Simulation summary

TaNb2BiO10 in P-4 by PET-OMat-S+D3(BJ) (machine-learned potential) -> K0 44 GPa
Ru3RhN in Pm-3m by LDA -> K0 338 GPa
NaMn2InTe4 in I-42m by MACE-MPA-0 (machine-learned potential) -> K0 31 GPa
Ni2Cu3Al in Pm by PET-OMat-S (machine-learned potential) -> K0 152 GPa
RbCs3BrICl2 in P4/mmm by PBEsol -> K0 13 GPa
HfNbCo2Si2 in Pmc21 by SevenNet-0 (machine-learned potential) -> K0 202 GPa
ZrCoP in F-43m by SevenNet-0 (machine-learned potential) -> K0 166 GPa
h-BN in P63/mmc, at 3 GPa by rev-vdW-DF2 -> K0 164 GPa [lab value: BN (h-BN, P63/mmc) at ambient pressure: bulk modulus = 36.7 GPa]